First-principles data

DFT-r2SCAN run on Lu2Ni9Al (Cmmm) finished: shear elastic modulus = 79 GPa, elastic modulus (E) = 204 GPa
DFT-r2SCAN run on Zr3Be3Si2B (Cmcm) finished: shear elastic modulus = 134 GPa, elastic modulus (E) = 312 GPa
DFT-r2SCAN run on ScFeAl2 (Cmcm) finished: shear elastic modulus = 48 GPa, elastic modulus (E) = 124 GPa
DFT-r2SCAN run on VPd5 (Cmmm) finished: shear elastic modulus = 65 GPa, elastic modulus (E) = 175 GPa
r2SCAN+rVV10 run on MgV2O6 (Cmce) finished: shear elastic modulus = 38 GPa, elastic modulus (E) = 90 GPa
r2SCAN+rVV10 run on InBi2Te (P-3m1) finished: shear elastic modulus = 12 GPa, elastic modulus (E) = 32 GPa
r2SCAN+U run on Mg7NiMn6O14 (P4mm) finished: shear elastic modulus = 93 GPa, elastic modulus (E) = 235 GPa
DFT-r2SCAN run on Mn3O2Se (C2/c) finished: shear elastic modulus = 22 GPa, elastic modulus (E) = 60 GPa
r2SCAN+rVV10 run on Ag10Cu8Mg2O15 (I41/a) finished: shear elastic modulus = 16 GPa, elastic modulus (E) = 47 GPa
r2SCAN+U run on MnFe2F9 (C2/c) finished: shear elastic modulus = 34 GPa, elastic modulus (E) = 73 GPa
DFT-r2SCAN run on BeAlBO4 (Cmcm) finished: shear elastic modulus = 189 GPa, elastic modulus (E) = 456 GPa
DFT-r2SCAN run on CsZn4Fe5S12 (P1) finished: shear elastic modulus = 21 GPa, elastic modulus (E) = 54 GPa
DFT-r2SCAN run on MgMoN2 (R3m) finished: shear elastic modulus = 191 GPa, elastic modulus (E) = 461 GPa
DFT-r2SCAN run on Sr4Nb5O15 (C2/m) finished: shear elastic modulus = 102 GPa, elastic modulus (E) = 261 GPa
DFT-r2SCAN run on CuTiNbO5 (P21) finished: shear elastic modulus = 35.2 GPa, elastic modulus (E) = 91 GPa
DFT-r2SCAN run on Y2BeSi3 (P6/mmm) finished: shear elastic modulus = 76.9 GPa, elastic modulus (E) = 184 GPa
DFT-r2SCAN run on NaMn4N4 (I4/m) finished: shear elastic modulus = 52 GPa, elastic modulus (E) = 135 GPa
DFT-r2SCAN run on calcium metagermanate wollastonite (P-1) finished: shear elastic modulus = 41 GPa, elastic modulus (E) = 107 GPa [measured: CaGeO3 (perovskite, Pnma): shear modulus = 109 GPa (isotropic aggregate value)]
DFT-r2SCAN run on SiTeI2 (Pna21) finished: shear elastic modulus = 4 GPa, elastic modulus (E) = 9 GPa
r2SCAN+U+rVV10 run on InVI3 (R3c) finished: shear elastic modulus = 7 GPa, elastic modulus (E) = 20 GPa
r2SCAN+rVV10 run on NiAs-type magnesium selenide (P63/mmc) finished: shear elastic modulus = 21 GPa, elastic modulus (E) = 57 GPa
DFT-r2SCAN run on Al10Ge2O19 (Cmc21) finished: shear elastic modulus = 77 GPa, elastic modulus (E) = 200 GPa
DFT-r2SCAN run on Ti4MnInGaAl (Pmmm) finished: shear elastic modulus = 42.3 GPa, elastic modulus (E) = 112 GPa
DFT-PBEsol run on SrFe4C3 (P4/mmm) finished: shear elastic modulus = 84 GPa, elastic modulus (E) = 216 GPa
DFT-r2SCAN run on Ti4SiAs3 (P-6m2) finished: shear elastic modulus = 73 GPa, elastic modulus (E) = 183 GPa
DFT-r2SCAN run on LiTlGe7 (P-43m) finished: shear elastic modulus = 36 GPa, elastic modulus (E) = 88 GPa
DFT-r2SCAN run on thorium sesquiselenide (P-4m2) finished: shear elastic modulus = 38 GPa, elastic modulus (E) = 101 GPa
r2SCAN+U run on RbTlFeCrVO5(PO4) (C2/m) finished: shear elastic modulus = 25 GPa, elastic modulus (E) = 62 GPa
DFT-r2SCAN run on CoPd2Te2 (Ibam) finished: shear elastic modulus = 41 GPa, elastic modulus (E) = 108 GPa
DFT-r2SCAN run on Hf3Ti2N6 (C2/m) finished: shear elastic modulus = 160 GPa, elastic modulus (E) = 389 GPa
DFT-PBEsol run on ZrNb3Fe8 (P3m1) finished: shear elastic modulus = 98 GPa, elastic modulus (E) = 252 GPa
r2SCAN+rVV10 run on YSn2O3F (Imm2) finished: shear elastic modulus = 40 GPa, elastic modulus (E) = 99 GPa